formula & system & theory & remark & integrated IR absorption intensity per cell, summed over both in-plane polarisations [km/mol] \\
\hline
(101)-oriented alpha-cristobalite SiO₂ with 4.9 Q3 Si-OH surface sites per nm² & band of the rock of CH3 bonded to C (the highest in wavenumber of 5 such; 2 modes per cell) at the reacting site after the step O-SiMe3* + [AlMe2(OiPr)]2 → O-Al2Me3(OiPr)2* + SiMe4 (earlier: SiMe3(NMe2) binds at O-H and loses NMe2 as HNMe2), lateral cell size 1.6 nm² & PBEsol & not checked against measurements; the product may have lower forms; rough, from few k-points & 26 \\
(2×1) reconstruction of clean Si(001) & band of the Ge-H stretch of GeH2 bonded to Ge (mixed with the antisymmetric Ge-H stretch of GeH2 bonded to two Ge; the higher in wavenumber of 2 such; one mode per cell) at the reacting site after the step Ge2H6(g) → Ge2H5* + H* (at the two atoms of one dimer (bare Si and bare Ge)), lateral cell size 2.4 nm² & PBEsol & not checked against measurements; the product may have lower forms; rough, from few k-points & 58 \\